DFT results

* tetragonal MoWO5 (space group #107): DFT-PBE V/N 17.9 Å³/atom
* willemite-II Si3N4, ε = +3% along [001], all other strain components zero: HSE06@PBE computed minimum vertical band gap 5.583 eV; vs measured: unstrained Si3N4 (γ, spinel, Fd-3m): band gap = 5.05 eV
* orthorhombic MoCr3N2 (space group #44), keeping the Ti3MoN2 lattice: DFT-PBEsol (remark: doubtful) near-Fermi-level density of states (DOS, window half-width ≈ 0.2 eV) 0.843 states/eV per atom
* trigonal GeSi11 (space group #156): MACE-MPA-0 (machine-learned potential) V/N 20.6 Å³/atom
* monoclinic ordered YSc0.5In1.5N3 (space group #5), uniaxially strained by +0.8% along [001]: DFT-r2SCAN strain energy per atom 0.646 meV per atom, σ (uniaxial, tension positive) 2.189 GPa
* Cd3ZnTe4 (space group Cm), +3% biaxial strain in the (001) plane, other dimensions held: bond-order (force field) strain energy per atom 15.68 meV per atom, average in-plane normal stress (+ tensile, − compressive) 2.430 GPa
* hexagonal Co3Zr3Ge2Si (space group #174): SevenNet-0 (machine-learned potential) compression modulus 155 GPa
* tetragonal Al4Sr (space group #139): PW91 V/N 22.5 Å³/atom
* hexagonal MoTiS4 (space group #187), under 6 GPa pressure: PBE+D3(BJ) volume change -8.494 %
* cubic ordered KTa0.5Nb0.5O3 (space group #225), under 7.5 GPa pressure: DFT (LDA) (remark: without LO-TO splitting) maximum zone-center phonon frequency (no LO-TO splitting) 980 cm⁻¹
* h-BN (space group #194), biaxial ε∥ = -1%, (0001) plane: GLLB-SC (remark: doubtful) orientationally averaged effective hole mass (harmonic average) 1.411 m0
* MgTaNbO6 (space group P42nm): DFT-PBEsol V/N 11.4 Å³/atom